Computed values

Formula	Symmetry	System	Theory	Remark	Formation energy per atom [eV/atom]
Ga2MgSiN4	I-42m, no. 121	-	PET-OMAD-S (machine-learned potential)	-	-0.93
Sn2GeS2Se4	C2/m, no. 12	freestanding sheet, 1 monolayer	r2SCAN+D3(BJ)-ATM	-	-0.32
W2VGeSi5	Fmm2, no. 42	-	r2SCAN+rVV10	doubtful: it includes the strain energy of another functional's geometry	-0.30
AlTaCu10Ag2Rh2	Fmm2, no. 42	-	DFT-HSE06	doubtful: it includes the strain energy of another functional's geometry	0.11
CaAuAs	P-6m2	-	rev-vdW-DF2	doubtful: it includes the strain energy of another functional's geometry	-0.83
CaBa2B2S6	C2/m, no. 12	-	DFT (LDA)	doubtful: it includes the strain energy of another functional's geometry	-1.49
barium germanide BaGe2	P4_332, no. 212	-	DFT-r2SCAN	-	-0.58
ordered Ga0.25Al0.75P0.5As0.5	Amm2, no. 38	-	DFT-HSE06	-	-0.62
Cu3Ru3Ir2	P-3m1	-	OFR2	doubtful: it includes the strain energy of another functional's geometry	0.11
Zn6SSe2Te3	P3m1, no. 156	-	DFT-HSE06	doubtful: it includes the strain energy of another functional's geometry	-0.71
barium gold phosphide BaAu2P4	Fddd, no. 70	-	DFT-PBEsol	-	-0.48
scheelite ZrGeO4	-	-	DFT-PBEsol	-	-2.69
B5P2AsSb2	C2, no. 5	-	SCAN	doubtful: it includes the strain energy of another functional's geometry	-0.01
Sr2MgSb2	Cmc21	-	DFT (LDA)	doubtful: it includes the strain energy of another functional's geometry	-0.97
ScWCr4 intermetallic	F-43m, no. 216	-	DFT-PBEsol	-	0.03
strontium tin sulfide SrSnS2	Cm, no. 8	-	DFT-r2SCAN	-	-1.46